| Crystal | Space group | System | Theory | Remark | Result | measured |
|---|---|---|---|---|---|---|
| Li₄HF₃ | Pm-3m | +1.5% [111] uniaxial strain | HSE06 | - | length of lattice vector a 4.028 Å; density ρ 2.180 g cm⁻³; average nearest-neighbor distance 2.014 Å; minimum first-shell coordination distance d_min of Li 2.014 Å; distance from lithium to the furthest atom in its first coordination sphere 2.014 Å; average Poisson strain -0.172 % | - |
| Zn₃AsCl₂Br | Pm | - | PBEsol | - | density ρ 3.822 g cm⁻³; average nearest-neighbor distance 2.363 Å; length of lattice vector a 6.502 Å; lattice constant b 4.052 Å; c 6.963 Å; β (conventional cell) 92.24 degrees | - |
| Zr3Ta3In2 | I4mm | - | AM05 | - | D(E) averaged from about 0.2 eV below to about 0.2 eV above E_F 0.806 states/eV per atom | - |
| ZrAgZn | P-62m | - | BEEF-vdW | - | D(E) averaged from about 0.2 eV below to about 0.2 eV above E_F 0.857 states/eV per atom | - |
| zirconium oxysulfide | P4/nmm | lattice fixed to that of UOS | r²SCAN | - | elastic stiffness c11 134.4 GPa; elastic stiffness c12 55.71 GPa; elastic stiffness c13 45.18 GPa; elastic stiffness c33 -11.88 GPa; elastic stiffness c44 21.03 GPa | - |
| AgVF6 | R-3 | - | LDA | - | average volume per atom 13 Å^3/atom | - |
| ordered Mg₀.₅Cd₀.₅S | P4/mmm | lattice fixed to that of MgCdSe₂ | HSE06 | - | computed direct gap E_g,dir 1.957 eV; G_VRH 25.57 GPa; E_VRH 63.82 GPa; elastic stiffness c11 87.41 GPa; elastic stiffness c12 5.68 GPa; elastic stiffness c13 33.58 GPa | - |
| GaAsAl₄N₂P₄ | Cm | - | PBEsol | - | transverse sound velocity v_t of the polycrystalline aggregate 3.656 km s⁻¹; elastic Debye temperature θ_D 470.7 K | - |
| BeHgZn₂S₄ | R3m | - | PBEsol | - | m_e* 0.16 m₀ | - |
| ZnN6 | P21/c | - | rev-vdW-DF2 | - | computed direct gap E_g,dir 3.715 eV | - |
| RuCoAg₂Al₆ | P3m1 | lattice fixed to that of RuCoCu₂Al₆ | r²SCAN | - | elastic stiffness c33 366.4 GPa; elastic stiffness c44 80.98 GPa; Poisson's ratio (Voigt–Reuss–Hill average) 0.296; aggregate compressional wave velocity V_P 7.000 km s⁻¹; transverse sound velocity v_t of the polycrystalline aggregate 3.765 km s⁻¹; elastic Debye temperature θ_D 513.3 K | - |
| FeNiAs | P-62m | 120° spin configuration | PBEsol | - | computed band-gap energy 0.0 eV | - |
| Cs₂KIrO₆ | Fm-3m | - | PBEsol | - | lowest zone-center optical phonon frequency (negative if imaginary) 61.90 cm-1 | - |
| Fe₇Cr₆ | R-3m | lattice fixed to that of Fe₇Mo₆ | r²SCAN | doubtful | magnetization M 0.8 μ_B/atom | - |
| C₁₂H₁₄Cl₂N₂O₈ | P-1 | at 1.5 GPa | HSE06+D3 | - | computed direct gap E_g,dir 4.772 eV | - |
| SrCu₆F₈ | R-3 | - | PBEsol | doubtful | harmonic average of the effective mass of holes over crystal directions 5.925 m₀ | - |
| V₅CuFe₄ | P4/mmm | - | SevenNet-l3i5 (machine-learned potential) | doubtful: it relaxed to a cell whose proportions differ from the given one's by over 8% | average volume per atom 12 Å^3/atom | - |
| strontium orthogermanate | I4/mmm | - | LDA | doubtful: it includes the strain energy of another functional's geometry | formation energy from the elements -2.9 eV atom⁻¹ | - |
| Zr₃Ir₂PdAl₃ | P-62m | - | PET-OMat-S (machine-learned potential) | - | G_VRH 50.40 GPa; E_VRH 135.6 GPa; elastic stiffness c11 220.7 GPa; elastic stiffness c12 95.47 GPa; elastic stiffness c13 136.2 GPa; elastic stiffness c33 151.4 GPa | - |
| SnAl₂GeP₄ | Amm2 | Amm2 ordered phase, 100% dissimilar pairs | r²SCAN | - | D(E) averaged from about 0.4 eV below to about 0.4 eV above E_F 0.219 states/eV per atom; E − E(Fmm2 ordering) 8.791 meV per atom | - |
| Sn2Se3Te | R3m | - | rVV10 | - | average volume per atom 28 Å^3/atom | - |
| Mg₄Ag₃ | I4/mmm | - | PET-OMAD-S (machine-learned potential) | without LO-TO splitting | maximum zone-center phonon frequency (no LO-TO splitting) 263 cm-1 | - |
| scandium(III) selenide | Fddd | +3% strain along the [001] axis, no transverse cell relaxation | HSE06 | - | computed band-gap energy 1.5 eV | unstrained Sc2Se3 (Fddd): band gap = 2.13 eV |
| CaNi₂AlSi | I-4m2 | - | r²SCAN | - | density ρ 4.492 g cm⁻³; average nearest-neighbor distance 2.499 Å; length of lattice vector a 3.958 Å; c 10.03 Å; avg. NN distance at the Si site (4 neighbors) 2.360 Å | - |